Computed values

Formula; Space group; System; Method; Remark; Result
strontium magnesium iron hydride SrMgFeH6; F-43m, no. 216; -; DFT (PBEsol); -; volume 9.1 Å³ per atom
C4 Cr1 Nb1 Ta2 V2; Pm, no. 6; -; revTPSS; -; calculated band gap 0.00 eV
manganese tin oxide MnSnO3; R-3, no. 148; fixed MnGeO3 cell; DFT (PBE); -; calculated band gap 0.40 eV
ordered In0.5Al1.5O3; R3, no. 146; (0001) in-plane biaxial strain of +1.6%; DFT (PBE); doubtful; hole mass (harmonic mean over directions) 2.872 m_e
ordered In0.25Ga0.25Al0.5N; P3m1, no. 156; under uniaxial strain of -0.5% in the [1-100] direction; GLLB-SC; -; calculated band gap 2.37 eV
lithium vanadium oxide LiV2O4; P21/m, no. 11; under uniaxial strain of -1.5% in the [001] direction; DFT (PBEsol); -; net magnetic moment 0.42 μB per atom
SnCdSe2; -; sheet, +0.75% uniaxial strain along a shortest lattice vector; r2SCAN meta-GGA; -; transverse strain in the plane -0.086 %
MoSi2-type Ti2Pd; -; -; optB88-vdW; -; formation energy -0.48 eV per atom
Cr3Si-type Mo3Pt; -; -; DFT (PBEsol); -; density of states at the Fermi level 0.869 states/eV per atom
LaSbSc2O6; R32; -; LAK; -; calculated smallest direct gap 1.482 eV
Nb1 S3 Se5 W3; Cm, no. 8; -; r2SCAN+rVV10; doubtful: it includes the strain energy of another functional's geometry; formation energy -0.80 eV per atom
titanium tungsten oxide TiWO5; I4mm, no. 107; -; r2SCAN meta-GGA; -; "lattice constant a 5.144 Å; lattice constant c 9.217 Å; density 4.244 g/cm³; mean distance to the nearest neighbour 1.849 Å"